Computed values

crystal; space group; theory; density [g/cm³]; energy above competing phases [meV/atom]; cohesive energy [eV/atom]
Li₇Ag₃₂AuF₄₀; P1; r2SCAN; 7.09; 25; 3.25